DFT results

harmonic transition-state theory on RPBE//rev-vdW-DF2 predicts that the reaction RuCp2* → Ru(Cp)* + (Cp)* on Ru(10-15) precovered with 8.9 NH per nm² (1.69 nm² cell) (remark: may be too fast, as any rise to the separated fragments isn't counted; the reactant is unbound in this method, so this means little) has a log₁₀ of the forward rate constant kf (s⁻¹) at 200 °C of -25.6, a log₁₀ of the forward rate constant kf (s⁻¹) at 300 °C of -19.1 and a log₁₀ of the forward rate constant kf (s⁻¹) at 400 °C of -14.6.
harmonic transition-state theory on RPBE//rev-vdW-DF2 predicts that Rh(CH2CHCH2)3* dissociation to Rh(CH2CHCH2)2(CH2CHCH)* + H* on O/Rh(211) with 7.9 O atoms/nm² (1.78 nm² of surface per periodic cell) (remark: may be too fast, as any rise to the separated fragments isn't counted; the reactant is unbound in this method, so this means little) has a log₁₀ of the forward rate constant kf (s⁻¹) at 200 °C of 9.0, a log₁₀ of the forward rate constant kf (s⁻¹) at 300 °C of 9.6 and a log₁₀ of the forward rate constant kf (s⁻¹) at 400 °C of 10.1.
harmonic transition-state theory on rev-vdW-DF2 predicts that IrCl3* dissociation to IrCl2* + Cl* on Si/Ir(111) with 7.8 Si atoms/nm² (1.03 nm² of surface per periodic cell) (remark: this method missed its lab check on clean surfaces' barriers; the surface itself rearranges; a pose with a barely broken bond is lower; an adsorbed state may be short-lived; it may split as it lands; may be too fast, as any rise to the separated fragments isn't counted) has a log₁₀ of the forward rate constant kf (s⁻¹) at 200 °C of 11.3, a log₁₀ of the forward rate constant kf (s⁻¹) at 300 °C of 11.6 and a log₁₀ of the forward rate constant kf (s⁻¹) at 400 °C of 11.8.
harmonic transition-state theory on r2SCAN+rVV10//rev-vdW-DF2 gives the bond scission N2H4(a) → NH2NH(a) + H(a) on Mo(321) with an ethylbenzene adlayer of 1.2 molecules/nm² (1.67 nm² cell, PhEt: ethylbenzene) (remark: the same calculation in rev-vdW-DF2 missed its lab check on clean surfaces' barriers) a log₁₀ of the forward rate constant kf (s⁻¹) at 200 °C of 9.2, a log₁₀ of the forward rate constant kf (s⁻¹) at 300 °C of 9.9, a log₁₀ of the forward rate constant kf (s⁻¹) at 400 °C of 10.4 and a common logarithm of the rate constant of the back reaction in s⁻¹ per site, at 300 °C and unit coverages of -3.0.